First-principles data

DFT (PBEsol) gives Ag4CuAuN2Te8 [P-4] a density of states within about 0.4 eV of the Fermi energy of 0.492 states/eV per atom and a max. Γ phonon freq. (computed cell) of 374.3 cm⁻¹.
MACE-MPA-0 (machine-learned potential) gives ZrPt8 [C2/m] a cell volume per atom of 16 A^3/atom.